DFT results

* tantalum diarsenide in P6₄22: GW (G0W0 from PBEsol) (remark: doubtful) electronic DOS in a window of about ±0.2 eV centered on the Fermi energy 0.509 states/eV per atom
* Fe2Co in P-3m1: DFT-LDA electronic DOS in a window of about ±0.2 eV centered on the Fermi energy 0.845 states/eV per atom, degree of spin polarisation around E_F -12.37 %, highest spin moment of any atom 2.494 Bohr magnetons
* Sc₃CuAl₃Ge₂ in P6̄2m: r²SCAN (remark: doubtful) electronic DOS in a window of about ±0.2 eV centered on the Fermi energy 0.489 states/eV per atom
* TiNbGaAl in Pmmm: TPSS electronic DOS in a window of about ±0.2 eV centered on the Fermi energy 0.561 states/eV per atom, mean Fermi velocity ⟨v_F⟩ 4.765 10⁵ m/s
* CaMgIn in P4/nmm: LDA (VWN) electronic DOS in a window of about ±0.2 eV centered on the Fermi energy 0.475 states/eV per atom
* Zr2VIn3 in R-3m, on the lattice of Zr2VAl3: HSE electronic DOS in a window of about ±0.2 eV centered on the Fermi energy 0.332 states/eV per atom, degree of spin polarisation around E_F 13.36 %, highest spin moment of any atom 2.079 Bohr magnetons
* Hf₂Sn in Cmmm, biaxially strained by +2% in the (100) plane: GGA-PBEsol electronic DOS in a window of about ±0.2 eV centered on the Fermi energy 0.705 states/eV per atom, strain energy 7.032 meV/atom, half-trace of the in-plane stress tensor (compression negative) 2.511 GPa
* VSi₂C₃ in P3m1: LAK electronic DOS in a window of about ±0.2 eV centered on the Fermi energy 0.180 states/eV per atom, degree of spin polarisation around E_F 72.93 %, highest spin moment of any atom 0.924 Bohr magnetons
* Na₂Ga₂SSe₃ in R3m: rVV10 electronic DOS in a window of about ±0.2 eV centered on the Fermi energy 0.986 states/eV per atom
* Sc2FeCuCo4C2 in I4/mmm: vdW-DF3-opt1 electronic DOS in a window of about ±0.2 eV centered on the Fermi energy 0.588 states/eV per atom
* CrCo₂Al in Fm3̄m, biaxially strained by +1% in the (001) plane: r²SCAN electronic DOS in a window of about ±0.2 eV centered on the Fermi energy 0.632 states/eV per atom, mean Fermi velocity ⟨v_F⟩ 2.036 10⁵ m/s, degree of spin polarisation around E_F 90.18 %, highest spin moment of any atom 1.589 Bohr magnetons, strain energy 2.035 meV/atom, half-trace of the in-plane stress tensor (compression negative) 2.790 GPa
* Y₂NiMg in P4/mmm, fixed Y₂NiZn cell: r²SCAN electronic DOS in a window of about ±0.2 eV centered on the Fermi energy 0.632 states/eV per atom, free-carrier plasma energy averaged over all directions 3.985 eV, in-plane Drude plasma frequency 4.315 eV, c-axis unscreened plasma energy 3.224 eV, ρ × λ (directional average) 15.02 10⁻¹⁶ Ω m², ρλ perpendicular to the c-axis 13.08 10⁻¹⁶ Ω m²
* Y2B in R-3m: r²SCAN electronic DOS in a window of about ±0.2 eV centered on the Fermi energy 1.554 states/eV per atom, mean Fermi velocity ⟨v_F⟩ 1.739 10⁵ m/s
* ZrTiNb₂N₄ in Pmm2: LAK electronic DOS in a window of about ±0.2 eV centered on the Fermi energy 0.340 states/eV per atom
* TiNbO₄ in I4̄m2, uniaxially strained by +2% along [001]: r²SCAN-L electronic DOS in a window of about ±0.2 eV centered on the Fermi energy 0.531 states/eV per atom, degree of spin polarisation around E_F 78.00 %, highest spin moment of any atom 0.483 Bohr magnetons, strain energy 1.398 meV/atom, tension-positive uniaxial stress 1.954 GPa
* Mo₂Cr₃Fe in R3̄m, uniaxially strained by -3% along [112̄0]: GGA-PBEsol electronic DOS in a window of about ±0.2 eV centered on the Fermi energy 1.391 states/eV per atom, strain energy 10.19 meV/atom, tension-positive uniaxial stress -9.010 GPa
* AuGaTe₂ in P3m1: revTPSS electronic DOS in a window of about ±0.2 eV centered on the Fermi energy 0.624 states/eV per atom
* YNi2B2 in C2/c: OFR2 electronic DOS in a window of about ±0.2 eV centered on the Fermi energy 0.452 states/eV per atom
* Ti₃GaB₄ in Pmmm: HSE electronic DOS in a window of about ±0.2 eV centered on the Fermi energy 0.247 states/eV per atom
* La₂Ir₂Zn in Immm: HSE electronic DOS in a window of about ±0.2 eV centered on the Fermi energy 0.517 states/eV per atom
* In₂Al₂PSb₃ in R3m: HSE electronic DOS in a window of about ±0.2 eV centered on the Fermi energy 0.025 states/eV per atom, G_Hill 28.24 GPa, E_VRH 72.12 GPa, c11 92.64 GPa, c12 34.23 GPa, c13 30.10 GPa
* TiTa2Cr in P4/mmm: rSCAN electronic DOS in a window of about ±0.2 eV centered on the Fermi energy 1.423 states/eV per atom, mean Fermi velocity ⟨v_F⟩ 3.441 10⁵ m/s
* TiMoNi in I4mm: r²SCAN+rVV10 electronic DOS in a window of about ±0.2 eV centered on the Fermi energy 0.923 states/eV per atom, mean Fermi velocity ⟨v_F⟩ 2.737 10⁵ m/s, free-carrier plasma energy averaged over all directions 4.137 eV, in-plane Drude plasma frequency 4.151 eV, c-axis unscreened plasma energy 4.110 eV, ρ × λ (directional average) 11.64 10⁻¹⁶ Ω m²
* MgYAuGa in F-43m, +1% uniaxial strain along [110]: r²SCAN (remark: doubtful) electronic DOS in a window of about ±0.2 eV centered on the Fermi energy 0.319 states/eV per atom, mean Fermi velocity ⟨v_F⟩ 8.827 10⁵ m/s
* Au₂Bi₂O₂SSe in P4mm, fixed Ag₂Bi₂O₂SSe cell: GGA-PBEsol electronic DOS in a window of about ±0.2 eV centered on the Fermi energy 0.080 states/eV per atom
* Ru₂CuAl in Fm3̄m: r²SCAN electronic DOS in a window of about ±0.2 eV centered on the Fermi energy 1.159 states/eV per atom, mean Fermi velocity ⟨v_F⟩ 3.704 10⁵ m/s, free-carrier plasma energy averaged over all directions 6.711 eV, ρ × λ (directional average) 5.271 10⁻¹⁶ Ω m²
* MgCuAl in I4mm: rev-vdW-DF2 electronic DOS in a window of about ±0.2 eV centered on the Fermi energy 0.314 states/eV per atom, mean Fermi velocity ⟨v_F⟩ 9.910 10⁵ m/s
* LaP₂O₄I in P4/mmm: mBEEF (remark: doubtful: it relaxed to a cell whose proportions differ from the given one's by over 8%) electronic DOS in a window of about ±0.2 eV centered on the Fermi energy 0.370 states/eV per atom
* BaRh3Al2 in P6/mmm: r²SCAN+SOC electronic DOS in a window of about ±0.2 eV centered on the Fermi energy 0.363 states/eV per atom
* Ti₂N₂Se in P3̄m1: GGA-PBEsol electronic DOS in a window of about ±0.2 eV centered on the Fermi energy 0.168 states/eV per atom
* Ba₂SbBr in P4/mmm, fixed Sr₂SbBr cell: r²SCAN electronic DOS in a window of about ±0.2 eV centered on the Fermi energy 0.103 states/eV per atom
* Hf₄AuSiC₂ in P6̄m2, fixed Ta₄AuSiC₂ cell: GGA-PBEsol electronic DOS in a window of about ±0.2 eV centered on the Fermi energy 0.413 states/eV per atom